First-principles data

Formula & Symmetry & Functional & Average volume per atom [Å^3/atom] \\
\hline
cubic WMnFeAl & No. 216 & MACE-MPA-0 (machine-learned potential) & 13 \\